Simulation summary

We ran PET-OMat-S+D3(BJ) (machine-learned potential) on NaLi₂LaP₂ (space group P3̄m1) and found that its lowest ω_opt(Γ) (< 0 if imaginary) is 120.3 cm⁻¹.
We ran TPSS on SrSn₂Te₃ (space group P3̄m1) and found that its volume is 34.6 Å³ per atom.
When Rb₃SbF₆ (space group R3) is calculated with r2SCAN (remark: doubtful), the effective mass of electrons is 1.22 mₑ.
We ran PBEsol on K₂CaCdP₂ (space group P4̄m2) and found that its volume is 27.0 Å³ per atom.
When Ta₂Nb₂VN₅ (space group P3m1) is calculated with LDA (remark: doubtful: it includes the strain energy of another functional's geometry), the heat of formation is -1.76 eV atom⁻¹.
When CsScO2 (space group P4/nmm) is calculated with PBEsol, the n_e − n_o is 0.026.
When MgGa4 (space group I4/m) is calculated with MACE-MPA-0 (machine-learned potential), the volume is 18.8 Å³ per atom.
When AgSF₆ (space group Fm3̄m) is calculated with LDA (remark: without LO-TO splitting), the highest phonon wavenumber at q = 0 (without LO–TO splitting) is 559 cm⁻¹.
We ran PBEsol on In₂GaAl₂N₅ (space group R3m) (remark: doubtful) and found that its average high-frequency dielectric constant is 6.477 and its isotropically averaged refractive index n(λ → ∞) is 2.545.
When TaW₂S₄ (space group C2/m) is calculated with WC, the mean density of states in a window of roughly ±0.2 eV centred on E_F is 0.403 states/eV per atom.
When PbNbNO2 (space group I4cm) is calculated with HSE06, the heat of formation is -1.50 eV atom⁻¹.
We ran PBEsol on InGa₂N₂As (space group Imm2) (+1.5% biaxial strain in the (001) plane, other dimensions held) (remark: without LO-TO splitting) and found that its highest phonon wavenumber at q = 0 (without LO–TO splitting) is 504 cm⁻¹.
We ran r2SCAN on Hf3Zn2In (space group P4/mmm) (-0.5% uniaxial strain along [001]) and found that its unit cell dimension a is 3.045 Å, its cell parameter along the c axis is 12.22 Å, its ρ is 11.44 g/cm³, its nearest-neighbor distance averaged over all atoms is 2.889 Å, its smallest first-neighbour distance of indium is 3.045 Å and its largest In–ligand distance in the first coordination shell is 3.169 Å.
When KRbI₂O₆ (space group Pm) is calculated with r2SCAN, the directional harmonic mean hole mass ⟨1/m_h*⟩⁻¹ is 0.665 mₑ and the frequency of the highest optical mode at Γ in the computed cell is 800.0 cm⁻¹.
When KTl₂InBr₄ (space group P2/m) (-2.4% biaxial strain in the (100) plane, other dimensions held) is calculated with PBEsol, the calculated direct band gap is 1.315 eV.
We ran LDA on RaAuSeF (space group P4/nmm) (-1% biaxial strain in the (110) plane) (remark: doubtful: the gap is so narrow that the bands may be crossed or inverted) and found that its calculated E_g is 0.03 eV.